crystal	symmetry	case	method	remark	result	experiment
ordered ZnS0.5Te0.5	#115	-2.25% biaxial strain in the (110) plane	rev-vdW-DF2	-	hole mass (harmonic mean over directions) 0.205 m_e; energy relative to the unstrained cell 5.731 meV/atom; mean in-plane stress, positive in tension -1.621 GPa	-
Mg2SnSiO6	R3	-	RPBE	doubtful	hole mass (harmonic mean over directions) 2.148 m_e	-
Sn4S5Se3	P3m1	-	PBE+D3(BJ)	doubtful: the gap is so narrow that the bands may be inverted	hole mass (harmonic mean over directions) 0.596 m_e	-
LiBiI4	#74	-1% biaxial strain in the (001) plane	PBE+D3(BJ)	doubtful	hole mass (harmonic mean over directions) 1.075 m_e	-
BeZnSnGeP4	I-4	+1.5% shear strain between [001] and [110]	LDA	-	hole mass (harmonic mean over directions) 0.222 m_e	-
Ca2TiSnO6	#99	on the lattice of Pb2TiSnO6	PBEsol+U	doubtful	hole mass (harmonic mean over directions) 1.605 m_e	-
GaS	-	sheet	PBE	doubtful	hole mass (harmonic mean over directions) 2.793 m_e	-
Na3Cu5O4	Cm	-	PBEsol	-	hole mass (harmonic mean over directions) 0.920 m_e	-
Zr2Se3S	-	sheet, +1.5% biaxial strain in its plane	GFN1-xTB (tight binding)	-	hole mass (harmonic mean over directions) 0.473 m_e; energy relative to the unstrained cell 3.725 meV/atom; mean in-plane stress, positive in tension 0.902 N/m	-
LaYAl2O6	R32	-	LDA	-	hole mass (harmonic mean over directions) 0.968 m_e	-
Sc3In2GaN6	#12	-	PBE	-	hole mass (harmonic mean over directions) 0.590 m_e	-
AlVSe4	#82	-	PBE	doubtful: the gap is so narrow that the bands may be inverted	hole mass (harmonic mean over directions) 0.578 m_e	-
ordered W0.5Mo0.5O3	#99	-	PBE	doubtful: the gap is so narrow that the bands may be inverted	hole mass (harmonic mean over directions) 1.687 m_e	-
YSc2InN4	#139	+2.25% shear strain between [110] and [001]	PBEsol	doubtful	hole mass (harmonic mean over directions) 0.424 m_e	-
GaAlBN3	#156	-	PBE	-	hole mass (harmonic mean over directions) 0.787 m_e	-
Sr2HfZrO6	#123	on the lattice of Ba2HfZrO6	PBEsol	doubtful	hole mass (harmonic mean over directions) 1.260 m_e	-
Ga2Al2SiO8	Cm	-	LDA	-	hole mass (harmonic mean over directions) 3.506 m_e	-
NaH	Fm-3m	-1.2% uniaxial strain along [001]	LDA	doubtful	hole mass (harmonic mean over directions) 1.353 m_e	-
8H-SiC	-	+1.6% biaxial strain in the (0001) plane, other dimensions held	PBE	-	hole mass (harmonic mean over directions) 0.495 m_e; mean in-plane stress, positive in tension 8.749 GPa	unstrained SiC (alpha, wurtzite, P63mc): hole mass = 1 m_e (300 K)
CdZnGe4O10	Amm2	-0.8% biaxial strain in the (001) plane	PBEsol	doubtful	hole mass (harmonic mean over directions) 1.271 m_e	-
Na3AlCSe	Ima2	-1% biaxial strain in the (001) plane	PBEsol	-	hole mass (harmonic mean over directions) 1.629 m_e; energy relative to the unstrained cell 0.921 meV/atom; mean in-plane stress, positive in tension -0.640 GPa	-
CuHFCl	R3m	+2% biaxial strain in the (0001) plane	r²SCAN+D4	doubtful	hole mass (harmonic mean over directions) 0.966 m_e	-
In3GaP4	Pmm2	+3% biaxial strain in the (001) plane	PBE+D3(BJ)	-	hole mass (harmonic mean over directions) 0.131 m_e	-
ZrHfO4	C2	-	PBEsol	doubtful	hole mass (harmonic mean over directions) 1.761 m_e	-
LaLuIn2O6	R32	-	PBEsol	doubtful	hole mass (harmonic mean over directions) 1.291 m_e	-
Sr2HfTiO6	#25	-1.5% biaxial strain in the (010) plane	PBEsol	doubtful	hole mass (harmonic mean over directions) 1.390 m_e	-
γ-Si3N4	-	-0.8% biaxial strain in the (110) plane	PBEsol	doubtful	hole mass (harmonic mean over directions) 0.776 m_e	-
YAlN2	P3m1	-	PBE	-	hole mass (harmonic mean over directions) 1.995 m_e	-
cubic perovskite BaTiO3	-	+1% uniaxial strain along [111]	PBE	-	hole mass (harmonic mean over directions) 1.151 m_e; energy relative to the unstrained cell 1.080 meV/atom; uniaxial stress, positive in tension 2.829 GPa	-
ordered GaSe0.875S0.125	#156	-1.2% biaxial strain in the (0001) plane	PBE+D3	-	hole mass (harmonic mean over directions) 0.274 m_e	-
GaAl2P2As	Imm2	-	r2SCAN	-	hole mass (harmonic mean over directions) 0.287 m_e	-
In2SeS	Pm	-	LDA	doubtful: the gap is so narrow that the bands may be inverted	hole mass (harmonic mean over directions) 0.095 m_e	-